Simulation summary

The (111) facet of YGa3 (space group Pm-3m) (9.7 Å thin film) was studied in WC (remark: doubtful: it includes the strain energy of another functional's geometry), where its surface energy γ equals 1.06 J/m2.
The (10-11) facet of AlB2-type TaB2 (space group P6/mmm) (8.3 Å thin film) was studied in HISS (remark: doubtful: it includes the strain energy of another functional's geometry), where its surface energy γ equals 1.73 J/m2.
The (100) facet of Fe3Pt2Ni (space group C2/m) (12.8 Å thin film) was studied in EAM (force field), where its surface energy γ equals 2.56 J/m2.
The (0001) facet of Mg3Bi2 (space group R-3c) (14.3 Å thin film) was studied in DFT-r2SCAN, where its surface energy γ equals 0.42 J/m2.